{"compound": "InGaZnO4", "space_group": "P2/m", "system": "Hg on Ga's site, Ga and Zn ordered in rows, charge 0, spin 1/2, about Cs symmetry, nucleus: In with 6 O at 2.15 to 2.22 Å, 5.67 Å from the atom with the most spin, mean of 2 alike", "method": "DD-PBE0 on HSE06 geometries", "remark": "the isotropic part lacks core polarization", "isotropic ¹¹⁵In hyperfine coupling a [MHz]": -26.8, "axial ¹¹⁵In hyperfine coupling b (A∥ = a + 2b) [MHz]": 0.55}
{"compound": "bixbyite indium oxide", "space_group": "Ia-3, #206", "system": "point defect Co_In, charge +1, spin 1/2, on the In site with 6 O at a mean 2.18 Å, about S6 symmetry, nucleus: In with 6 O at 2.12 to 2.27 Å, 3.3 Å from the atom with the most spin, mean of 6 alike", "method": "r²SCAN on HSE06 geometries", "remark": "the isotropic part lacks core polarization", "isotropic ¹¹⁵In hyperfine coupling a [MHz]": 3.74, "axial ¹¹⁵In hyperfine coupling b (A∥ = a + 2b) [MHz]": 1.61}